DFT results

| Formula | Theory | Remark | Result |
|---|---|---|---|
| amorphous B50N32C18 at 2.855 g/cm³ | r²SCAN with HSE06's shift | a learned potential made the glass; this method failed a lab check: refractive index | refractive index (633 nm) 2.582 |
| amorphous SiYON (25 at.% Si, 16 at.% Y, 29.5 at.% O and 29.5 at.% N) | r²SCAN | a learned potential made the glass | static k value 12.2 |
| amorphous zinc tungsten indium germanium oxide (Zn0.67W0.2In0.07Ge0.06O1.495) | r²SCAN | a learned potential made the glass | static k value 13.7 |
| amorphous lanthanum hafnium lead oxide (La0.5Hf0.35Pb0.15O1.6) | r²SCAN with HSE06's shift | a learned potential made the glass | calculated optical gap E_opt from Tauc extrapolation 3.71 eV; refractive index (633 nm) 2.115 |
| amorphous titanium hafnium lanthanum oxide (Ti0.5Hf0.3La0.2O1.9) | r²SCAN | a learned potential made the glass | static k value 23.6 |
| amorphous silicon lanthanum titanium yttrium oxide (Si0.62La0.17Ti0.16Y0.05O1.89) | r²SCAN+rVV10 | a learned potential made the glass | density 3.489 g cm⁻³; elastic modulus 69.8 GPa; mean cation coordination number 4.86; mean bond length ⟨d⟩ 1.956 Å; formation energy per atom -3.20 eV per atom |
| amorphous zinc gallium tungsten oxide (Zn0.71Ga0.15W0.14O1.355) | r²SCAN with HSE06's shift | a learned potential made the glass | calculated optical gap E_opt from Tauc extrapolation 3.30 eV; refractive index (633 nm) 2.004 |
| amorphous Mo-B-W (40 at.% B and 12 at.% W, balance Mo) | r²SCAN | a learned potential made the glass | density 10.04 g cm⁻³; average coordination number 11.4; mean bond length ⟨d⟩ 2.574 Å; formation energy per atom -0.0712 eV per atom |
| amorphous Si0.6N0.4:H (50 at.% H, mass density 1.970 g cm⁻³) | r²SCAN with HSE06's shift | a learned potential made the glass; this method failed a lab check: refractive index | refractive index (633 nm) 1.966 |
| amorphous zirconium titanium bismuth oxide (Zr0.5Ti0.35Bi0.15O1.925) | r²SCAN with HSE06's shift | a learned potential made the glass | calculated optical gap E_opt from Tauc extrapolation 4.13 eV; refractive index (633 nm) 2.279 |
| amorphous La50Ta24Hf21Pb5 oxide | r²SCAN+rVV10 | a learned potential made the glass | density 7.470 g cm⁻³; elastic modulus 91.5 GPa; mean cation coordination number 6.51; mean bond length ⟨d⟩ 2.306 Å; formation energy per atom -3.51 eV per atom |
| amorphous Te-Se-Ge (30.4 at.% Se and 24 at.% Ge, balance Te) | a learned potential | - | density 4.824 g cm⁻³; atom density 29.16 atoms/nm³; average coordination number 2.544 |
| amorphous H44C30Si16O10 at 2.336 g/cm³ | r²SCAN+rVV10 | a learned potential made the glass | elastic modulus 143 GPa; mean bond length ⟨d⟩ 1.725 Å; formation energy per atom -0.400 eV per atom; pressure 12 GPa |
| amorphous Se-Sb-Te-S (40 at.% Sb, 10 at.% Te and 5 at.% S, balance Se) | r²SCAN | a learned potential made the glass | static k value 31.3 |
| amorphous Al-B-O (cation ratio Al:B = 55:45) | r²SCAN with HSE06's shift | a learned potential made the glass | calculated optical gap E_opt from Tauc extrapolation 6.61 eV; refractive index (633 nm) 1.590 |
| amorphous Si54.5Al40.5Y5 oxynitride with 20% N | HSE06 | a learned potential made the glass | calculated electronic gap counting tail states 4.69 eV |
| amorphous Se-Te-Ge (44 at.% Te and 5 at.% Ge, balance Se) | r²SCAN+rVV10 | a learned potential made the glass | density 5.044 g cm⁻³; elastic modulus 16.7 GPa; average coordination number 2.19; mean bond length ⟨d⟩ 2.576 Å; formation energy per atom 0.0579 eV per atom |
| amorphous aluminum silicon oxide (Al0.5Si0.5O1.75) | r²SCAN | a learned potential made the glass | static k value 5.72 |
| amorphous Si6Sb5Te89 | r²SCAN with HSE06's shift | a learned potential made the glass | refractive index (1550 nm) 4.604 |
| amorphous Zr50Ti39La11 oxide | r²SCAN with HSE06's shift | a learned potential made the glass | calculated optical gap E_opt from Tauc extrapolation 4.37 eV; refractive index (633 nm) 2.227 |
| amorphous zinc germanium gallium tungsten oxide (Zn0.48Ge0.3Ga0.12W0.1O1.56) | r²SCAN | a learned potential made the glass | static k value 10.8 |
| amorphous zinc tungsten tin oxide (Zn0.69W0.19Sn0.12O1.5) | r²SCAN+rVV10 | a learned potential made the glass | density 6.229 g cm⁻³; elastic modulus 84.5 GPa; mean cation coordination number 4.73; mean bond length ⟨d⟩ 1.967 Å; formation energy per atom -1.81 eV per atom |
| amorphous Te-As-Ge-Se (24 at.% As, 11.5 at.% Ge and 8.4 at.% Se, balance Te) | a learned potential | - | density 5.176 g cm⁻³; atom density 29.81 atoms/nm³; average coordination number 2.574 |
| amorphous S-As (29 at.% As, balance S) | r²SCAN+D3 | a learned potential made the glass | formation energy per atom -0.0185 eV per atom |